Simulation summary

molybdenum phosphide [No. 187], Al diffusion by exchange with a vacancy, on Mo's site, paired with a vacancy of Mo by r2SCAN meta-GGA (remark: a structure wasn't relaxed in its final electronic state) => Bader atomic charge of aluminum in the transition-state configuration 2.11 e, local magnetic moment on Al in the transition state 0.0 μB, saddle-point relaxation volume 7.5 Å3, shortest Al–P separation in the transition-state geometry 2.48 Å, shortest Al–Mo separation in the transition-state geometry 3.08 Å
isolated Mo adatom on Co(0001) whose top layer contains Pt at a fraction of 1/4 by transition-state theory on RPBE (remark: not checked against measurements; functionals disagree on its spin; the added element's arrangement is assumed) => jump rate per path along the easiest diffusion direction at 25 °C 30 s⁻¹, jump rate per path along the easiest diffusion direction at 100 °C 5900 s⁻¹, jump rate per path along the easiest diffusion direction at 250 °C 2.5e+06 s⁻¹, jump rate per path along the easiest diffusion direction at 400 °C 7e+07 s⁻¹